Formula & System & Functional & Remark & Harmonic wavenumber [cm-1] \\
\hline
amorphous SiO$_2$ surface carrying 4.1 × 10¹⁴ OH/cm² & band of the bend of OH bonded to Si (mixed with the Si-O stretch of OH bonded to Si; motion of the slab's own bonds; one mode per cell) at the reacting site after the step O-H* + SiHCl3 → O-SiHCl2* + HCl, cell area 1.5 nm² & r²SCAN+rVV10 & such values missed their lab check in r2SCAN+rVV10; one small patch, and a learned potential made the glass; the product may have lower forms & 899 \\